Compound; Case; Functional; Remark; Result
amorphous In-Zn oxide (In:Zn = 1:2); "O atom (bonded to 1 In and 3 Zn; 3.42 Å from the defect) at an O vacancy holding one H (charge +1; as H on metal; the missing O was bonded to 2 In and 2 Zn; nearest metals Zn at 1.9 Å, In at 2.3 Å, Zn at 2.6 Å, In at 2.7 Å and Zn at 3.1 Å)"; HSE06 on r²SCAN geometries; "such values missed their lab check; a learned potential made the glass"; ¹⁷O quadrupole coupling C_Q (eQV_zz/h) -1.11 MHz
amorphous Ga-Zn mixed oxide with a molar Ga-to-Zn ratio of 1:5; O atom (bonded to 1 Ga and 2 Zn at 1.85 to 2.05 Å), non-defective cell, melt-quench realization 4; HSE06 on r²SCAN geometries; "such values missed their lab check; a learned potential made the glass"; ¹⁷O quadrupole coupling C_Q (eQV_zz/h) 4.28 MHz
amorphous multicomponent oxide with In, Ga and Zn cations in a mole ratio of 1:1:2; "O atom (bonded to 2 Ga and 1 Zn; 3.41 Å from the defect) at an O vacancy (charge +2; the missing O was bonded to 1 Ga and 2 Zn; nearest metals Zn at 2.4 Å, Zn at 2.5 Å, Ga at 3.0 Å, Zn at 3.1 Å and Ga at 3.3 Å)"; r2SCAN; "such values missed their lab check; a learned potential made the glass"; "¹⁷O quadrupole coupling C_Q (eQV_zz/h) 5.15 MHz; EFG asymmetry parameter η 0.43"
amorphous In-Zn mixed oxide with a molar In-to-Zn ratio of 1:3; "O atom (bonded to 1 In and 3 Zn; 2.93 Å from the defect) at interstitial H (charge +1; as a hydroxyl; nearest metals Zn at 2.4 Å, Zn at 2.5 Å, In at 2.6 Å, In at 2.7 Å and In at 2.7 Å)"; r2SCAN; "such values missed their lab check; a learned potential made the glass"; "¹⁷O quadrupole coupling C_Q (eQV_zz/h) 3.33 MHz; EFG asymmetry parameter η 0.66"